Simulation summary

* a free-standing (101) film of 6 cation layers cut from tetragonal (P42/nmc) ZrO2, indexed on a 3.6 × 3.6 × 5.2 Å cell, bare, doped with 1 Zn for Zr and 1 O vacancy per 45 Å² cell, dopants in the middle layers: PBEsol on r2SCAN+rVV10 geometries (remark: not checked against measurements; the doped film is only metastable; includes a rearrangement of a face) Zn substitution energy, wurtzite ZnO in, monoclinic ZrO2 out 1.636 eV per Zn, magnitude of the doping-induced change in the vacuum-level step 0.26 eV
* free-standing rs-MgO(100) (bulk space group Fm-3m, thickness of 7 cation layers), 3×3 cell, bare, doped with 1 Zn for Mg per 79 Å² cell, dopants in the outermost cation layer: r2SCAN on r2SCAN+rVV10 geometries (remark: not checked against measurements) solution energy (taking up wurtzite ZnO and giving off rock-salt MgO) -0.002 eV per Zn, doping-induced change in the vacuum level difference (dopant-side surface minus opposite surface) 0.07 eV